According to DFT (PBEsol), PbSn (R-3m) (remark: doubtful) has a total-energy difference E − E_F222 of -48.69 meV/atom.